{"compound": "Ti6SiC4", "space_group": "Cmcm", "method": "DFT-r2SCAN", "atomic volume [Å3/atom]": 11.8}
{"compound": "HgTe5", "space_group": "P3_221", "system": "temperature: 300", "method": "r²SCAN+rVV10", "lattice thermal conductivity κ_L in the c direction at room temperature from the phonon BTE with the r2SCAN functional [W/(m·K)]": 0.66}
{"compound": "NbCrBa2O6", "space_group": "Fm-3m", "method": "a learned potential, quasi-harmonic to first order, on a structure that the potential relaxed and DFT didn't", "thermal expansion coefficient along the c axis at room temperature from a machine-learned potential [10⁻⁶/K]": 7.8}
{"compound": "ZrSn3O8", "space_group": "Pmn21", "method": "DD-r²SCANH with spin-orbit coupling", "bandgap difference (lowest direct − fundamental, DD-r2SCANH) [eV]": 0.00}
{"compound": "V3Nb2Ge", "space_group": "P6_3/mmc", "method": "DFT-r2SCAN", "B_0 [GPa]": 192}
{"compound": "Mg5Ca3LiP5S", "space_group": "P3m1", "method": "DFT-HSE06", "theoretical band-gap energy [eV]": 1.98}
{"compound": "ZnCd2HgSe4", "space_group": "I-42m", "method": "r²SCAN+rVV10", "max. principal κ_L (300 K, BTE, r2SCAN) [W/(m·K)]": 1.45}
{"compound": "(10-11)-oriented Be3Ta surface", "space_group": "R-3m", "method": "DFT-r2SCAN", "electron work function [eV]": 4.85}
{"compound": "Cu3Y2TlO6", "space_group": "C2/m", "method": "r²SCAN+U", "crystallographic density D_x [g cm⁻³]": 6.01, "energy above the lowest-energy combination of other phases [meV/atom]": 79}
{"compound": "Zr3BN", "space_group": "Cmcm", "method": "DFT-r2SCAN", "total magnetic moment per atom [Bohr magnetons per atom]": 0.00}
{"compound": "Ir2MgSe4", "space_group": "Fd-3m", "method": "DFT-r2SCAN", "B_0 [GPa]": 96}
{"compound": "Be2ZnHgTe4", "space_group": "Pmm2", "system": "carriers: both", "method": "HSE06 with spin-orbit coupling where it matters, averaged at 300 K, over all directions", "average effective mass of holes with the HSE06 hybrid functional [m_e]": 0.35}
{"compound": "AlCu3Te2I2", "space_group": "P-4m2", "method": "DFT-r2SCAN", "total magnetic moment per atom [Bohr magnetons per atom]": 0.00}
{"compound": "3R-CuLaO2", "system": "temperature: 300", "method": "DFT-r2SCAN", "max. principal κ_L (300 K, BTE, r2SCAN) [W/(m·K)]": 20.15, "isotopically pure average lattice thermal conductivity at room temperature (r2SCAN, BTE) [W/(m·K)]": 15.10, "four-phonon scattering fraction for heat-carrying modes at room temperature from the Boltzmann transport equation with r2SCAN [%]": 18.3, "phonon MFP at 50% of cumulative κ_L at room temperature from the Boltzmann transport equation with r2SCAN [nm]": 181.3, "κ_lat along the a axis at room temperature from the phonon Boltzmann equation in r2SCAN [W/(m·K)]": 12.49, "r2SCAN lattice thermal conductivity κ_L in the b direction at room temperature from the phonon Boltzmann equation [W/(m·K)]": 12.49}
{"compound": "(100)-oriented SbAsO4 surface", "space_group": "P2_1/m", "method": "r²SCAN+rVV10", "ionization potential [eV]": 6.73}
{"compound": "beta-tricadmium tellurate", "method": "DFT-HSE06", "theoretical smallest direct gap [eV]": 2.53, "theoretical band gap with SOC [eV]": 2.47, "crystallographic density D_x [g cm⁻³]": 6.87, "energy above the lowest-energy combination of other phases [meV/atom]": -72}
{"compound": "InTlCs2Sb2", "space_group": "C2/c", "method": "r²SCAN+rVV10", "total magnetic moment per atom [Bohr magnetons per atom]": 0.00}
{"compound": "NiVOSeBr", "space_group": "Pmmn", "method": "DFT-r2SCAN", "formation energy [eV per atom]": -1.29}
{"compound": "Al2AgKTe4", "space_group": "I4_1/acd", "method": "DFT-r2SCAN", "atomic volume [Å3/atom]": 34.9}
{"compound": "Ti4ScC4O", "space_group": "P4/nmm", "method": "DFT-r2SCAN", "theoretical band-gap energy [eV]": 0.00}
{"compound": "AlB2-type HfB2", "space_group": "P6/mmm", "method": "DFT-r2SCAN", "v_F (rms) [10⁵ m/s]": 10.34, "plasma energy along the a direction [eV]": 4.92, "plasma frequency along the b axis [eV]": 4.92, "ω_p (E ∥ c) [eV]": 4.72}
{"compound": "NaTiO2", "space_group": "P63/mmc", "method": "DFT-r2SCAN", "minimum plasma frequency over polarization directions [eV]": 0.03, "second-largest principal plasma energy ħω_p as a fraction of the largest": 1, "planar-surface α_s [%]": 68, "T_vis (daylight, 10 nm thick film) [%]": 98, "−ε_1/ε_2 at 633 nm": 0.00, "R at 633 nm [%]": 25}
{"compound": "NaK2Te2I", "space_group": "P6_3/mmc", "method": "r²SCAN+rVV10", "B_0 [GPa]": 15}
{"compound": "Sn2InAuZn2Te8", "space_group": "P-4", "system": "temperature: 300", "method": "derived from AMSET without the carriers' screening of phonons (r²SCAN's bands fitted to HSE06's, with spin-orbit coupling), and from the phonons' Boltzmann equation (r²SCAN+rVV10)", "maximum n-type thermoelectric figure of merit at 600 K (κ_L scaled from 300 K)": 1.62}